Mg₄SnBi [C2/m]
functional: r2SCAN meta-GGA
5s-projected local density of states at the Fermi level per eV per tin atom: 0.035
5p-projected local density of states at the Fermi level per eV per tin atom: 0.13
6s-projected local density of states at the Fermi level per eV per bismuth atom: 0.058
6p-projected local density of states at the Fermi level per eV per bismuth atom: 0.12